First-principles data

We ran ωB97M-V/SMD//B3LYP-D4 with no outer waters on [WO(O₂)(OH)₂(H₂O)₂] (solvent: water) (distorted pentagonal bipyramidal, singlet, ligand bound by 2 O; ligand, in any protonation state: peroxide) and found that its E_HOMO is -9.914 eV, its energy of the lowest unoccupied molecular orbital (which may be diffuse) is 0.534 eV, its continuum solvation energy is -153.6 kJ mol⁻¹ and its μ is 12.68 D.

We ran ωB97M-V/SMD//B3LYP-D4 with no outer waters on [Cd(C₂H₇NO)(H₂O)₄]2+ in water (octahedral, singlet, ligand bound by 1 alcohol OH and 1 amine N, protonated at coordinated alcohol O; ligand, in any protonation state: ethanolamine) and found that its E_HOMO is -10.677 eV, its energy of the lowest unoccupied molecular orbital (which may be diffuse) is 0.304 eV, its continuum solvation energy is -847.2 kJ mol⁻¹ and its dipole moment about the center of mass is 4.14 D.

When aqueous [Ir(OH)6]²⁻ (octahedral, doublet) is calculated with ωB97M-V/SMD//B3LYP-D4 with no outer waters, the E_HOMO is -8.382 eV, the energy of the lowest unoccupied molecular orbital (which may be diffuse) is -0.100 eV, the continuum solvation energy is -937.6 kJ mol⁻¹ and the dipole moment about the center of mass is 2.74 D.

When [MoO(OH)₄]− in water (distorted square pyramidal, doublet) is calculated with ωB97M-V/SMD//B3LYP-D4 with no outer waters, the E_HOMO is -8.489 eV, the energy of the lowest unoccupied molecular orbital (which may be diffuse) is 0.633 eV, the continuum solvation energy is -274.1 kJ mol⁻¹ and the dipole moment about the center of mass is 1.46 D.

When the [PtCl₃(OH)]²⁻ anion in water (singlet with a square-planar ligand arrangement) is calculated with ωB97M-V/SMD//B3LYP-D4 with no outer waters, the E_HOMO is -8.060 eV, the energy of the lowest unoccupied molecular orbital (which may be diffuse) is 0.866 eV, the continuum solvation energy is -767.6 kJ mol⁻¹ and the dipole moment about the center of mass is 1.88 D.

When [SbF₅(OH)]− in water (geometry: octahedral, multiplicity: 1) is calculated with ωB97M-V/SMD//B3LYP-D4 with no outer waters, the E_HOMO is -11.929 eV, the energy of the lowest unoccupied molecular orbital (which may be diffuse) is -0.107 eV, the continuum solvation energy is -220.4 kJ mol⁻¹ and the dipole moment about the center of mass is 3.41 D.

We ran ωB97M-V/SMD//B3LYP-D4 with no outer waters on aqueous C4H5O5⁻ (singlet, closed by a hydrogen bond from an acidic OH to another of its oxygens, protonated at alcohol O and carboxyl O; ligand, in any protonation state: L-malate) and found that its E_HOMO is -9.997 eV, its energy of the lowest unoccupied molecular orbital (which may be diffuse) is 1.017 eV, its continuum solvation energy is -231.7 kJ mol⁻¹ and its dipole moment about the center of mass is 2.91 D.

When aqueous [Hf(SO4)(H2O)7]²⁺ (square antiprismatic, singlet, ligand bound by 1 sulfuryl O; ligand, in any protonation state: sulfate) is calculated with ωB97M-V/SMD//B3LYP-D4 with no outer waters, the E_HOMO is -10.468 eV, the energy of the lowest unoccupied molecular orbital (which may be diffuse) is 0.293 eV, the continuum solvation energy is -1252.6 kJ mol⁻¹ and the dipole moment about the center of mass is 35.41 D.

We ran ωB97M-V/SMD//B3LYP-D4 with no outer waters on the [CoCl₂(H₂O)₄]⁺ cation in water (geometry: octahedral, multiplicity: 1) (remark: a closed shell was kept, though an open one is lower) and found that its E_HOMO is -10.670 eV, its energy of the lowest unoccupied molecular orbital (which may be diffuse) is -1.520 eV, its continuum solvation energy is -345.7 kJ mol⁻¹ and its dipole moment about the center of mass is 3.81 D.

We ran ωB97M-V/SMD//B3LYP-D4 with no outer waters on the [TiOF(H₂O)₄]⁺ cation in water (distorted octahedral, S = 0) and found that its E_HOMO is -11.603 eV, its energy of the lowest unoccupied molecular orbital (which may be diffuse) is 0.438 eV, its continuum solvation energy is -418.2 kJ mol⁻¹ and its dipole moment about the center of mass is 15.43 D.

When [Zr(C₂H₆O₇P₂)(H₂O)₆]2+ in water (square antiprismatic, singlet, ligand bound by 2 phosphoryl O, protonated at alcohol O and phosphoryl O ×2; ligand, in any protonation state: 1-hydroxyethane-1,1-diphosphonate) is calculated with ωB97M-V/SMD//B3LYP-D4 with no outer waters, the E_HOMO is -10.354 eV, the energy of the lowest unoccupied molecular orbital (which may be diffuse) is 0.335 eV, the continuum solvation energy is -1084.1 kJ mol⁻¹ and the dipole moment about the center of mass is 32.96 D.

When [Cu(CH₂N₅)(H₂O)] (solvent: water) (linear, singlet, ligand bound by 1 ring N; ligand, in any protonation state: 5-aminotetrazolate) is calculated with ωB97M-V/SMD//B3LYP-D4 with no outer waters, the E_HOMO is -8.727 eV, the energy of the lowest unoccupied molecular orbital (which may be diffuse) is 0.594 eV, the continuum solvation energy is -152.6 kJ mol⁻¹ and the μ is 17.61 D.